* Co8Al (I4/mmm): PET-OMat-S (machine-learned potential) (remark: without LO-TO splitting) highest phonon wavenumber at q = 0 (without LO–TO splitting) 313 cm⁻¹